- gas-phase ion-pair formation e⁻ + NbO(OMe)3 → NbO(OMe)2⁺ + OCH3⁻ + e⁻: r2SCAN-D4//ωB97X-D3(BJ) (remark: not checked against measurements) thermochemical threshold energy at 0 K 10.09 eV
- (001)-oriented SrVO$_3$/P4mm-KNbO$_3$/SrVO$_3$ heterostructure with SrO-terminated electrodes under short-circuit boundary conditions, 17 cation layers, NbO$_2$-terminated, cubic perovskite SrVO$_3$ strained to match the film, abrupt interfaces, single domain: HSE06 band edges on the r2SCAN+rVV10 line-up (remark: this method missed its lab check; sensitive to the k-mesh; carriers spilled into the film in r2SCAN+rVV10, so barriers and fields reflect a pinned band edge, not the interface) electron barrier (interface that the polarization points away from) -0.03 eV, electron barrier (interface that the polarization points toward) -0.14 eV, hole barrier (interface that the polarization points away from) 2.94 eV, hole barrier (interface that the polarization points toward) 3.05 eV
- amorphous In-Ga-Zn oxide (In:Ga:Zn = 4:2:3), O atom (bonded to 3 In; to 3 In and 1 Zn without the defect; 2.50 Å from the defect) at an O vacancy holding two H (charge +2; as one H on metal and a hydroxyl; the missing O was bonded to 1 In, 1 Ga and 2 Zn; nearest metals Ga at 1.8 Å, Zn at 2.1 Å, In at 2.5 Å, Zn at 2.9 Å and Zn at 3.5 Å): r2SCAN (remark: not checked against measurements; a learned potential made the glass; without the cell's charged background, about 0.2 eV higher per unit of positive charge; with the core hole its sign may differ) initial-state O 1s binding-energy shift (relative to its element's mean in the defect-free film) 0.13 eV, initial-state O 1s binding-energy shift (relative to the same atom without the defect) 0.10 eV
- rutile TiO2 with 1 Sr for Ti and 1 O vacancy in 16 formula units, lowest arrangement found, stress-free, space group Cm, the ideal rutile cell's axes a ≤ b: r2SCAN+rVV10 (remark: not checked against measurements; the rutile cell is partly reconstructed; the rutile cell can't hold a distortion that may lower it; the cell is polar, so this may be a frozen ferroelectric's response; undoped rutile TiO2 comes out much too soft; includes local shifts around the defects) ionic polarization from formal charges 13.5 μC/cm²
- Si(111) with a full layer of H, one on each top Si atom, etch step (*Si)3SiH + MeOH(g) → (*Si)3Si(OCH3) + H2(g) (MeOH replacing H), 1.15 nm² surface cell: r2SCAN+rVV10 zero-point correction to the activation barrier (from the adsorbed state) -0.11 eV, zero-point correction to the transition-state energy (relative to the separated reactants) -0.08 eV, zero-point correction to the adsorption energy before reaction 0.03 eV, zero-point correction to the reaction energy (from the separated reactants to the separated products) -0.18 eV
- amorphous In-Ga-Zn-O (In:Ga:Zn = 2:1:2), O atom (neighbours Ga at 1.85 Å (which has 4 O), Ga at 1.93 Å (5 O), In at 2.23 Å (5 O); 2.57 Å from the defect) at an O vacancy (charge 0; the missing O was bonded to 1 In, 1 Ga and 1 Zn; nearest metals Zn at 1.7 Å, In at 1.8 Å, Ga at 2.4 Å, Zn at 2.9 Å and In at 3.2 Å): r2SCAN with half a core hole (remark: such values missed their lab check; a learned potential made the glass) shift of the onset of the O K-edge absorption (relative to the same atom without the defect) -0.19 eV, shift of the centroid of the O K-edge absorption (relative to the same atom without the defect) -0.24 eV
- HfCl$_4$ on hydroxylated β-Ga$_2$O$_3$(010) carrying 5.8 on-top and 5.8 bridging OH groups per square nanometre, not dissociated, surface concentration 0.73E14 cm-2: RPA+rSE@PBEsol//r2SCAN+rVV10 (remark: not checked against measurements) adsorption energy (negative if bound) -2.51 eV
- Al–Ge pair (neutral atoms, isolated), unrestricted formalism, lowest electronic state obtained: scalar-relativistic r2SCAN net number of unpaired spins (1.8 Å apart) 1, net number of unpaired spins (2 Å apart) 3, net number of unpaired spins (2.2 Å apart) 3
- SiO$_2$ (amorphous, surface OH: 4.1 nm⁻²), band of the antisymmetric C-H stretch of CH3 bonded to C (6 modes per cell) at the reacting site after the step O-H* + Hf(NEtMe)4 → O-Hf(NEtMe)3* + HNEtMe, cell area 1.5 nm²: rev-vdW-DF2 (remark: one small patch, and a learned potential made the glass; the product may have lower forms) mean length of the stretching bonds 1.102 Å
- the gas-phase reaction [GaCl2(SH)]2 → 2 GaCl2(SH): PBE0-D3(BJ) (remark: not checked against measurements) dissociation enthalpy at 298 K 130.3 kJ/mol, reaction entropy at 298 K and 1 bar 202 J/(mol K)
- Cl–Y pair (neutral atoms, isolated), unrestricted formalism, lowest electronic state obtained: scalar-relativistic r2SCAN expectation value of S² (1.1 Å apart) 1.01, expectation value of S² (1.2 Å apart) 6.00, expectation value of S² (1.3 Å apart) 2.00, expectation value of S² (1.4 Å apart) 0.00, expectation value of S² (1.5 Å apart) 0.00, expectation value of S² (1.6 Å apart) 0.00
- Mo (molybdenum) (Im$\bar{3}$m), Co impurity on the (110) surface, one terrace-adsorbed Co atom per 8.1 Å of ledge, on an unreconstructed vicinal (5 4 $\bar{1}$) face with ledges along [1$\bar{1}$1] and terraces 11.5 Å across: PBEsol height above the unrelaxed terrace 1.58 Å, shortest Co-Mo distance 2.29 Å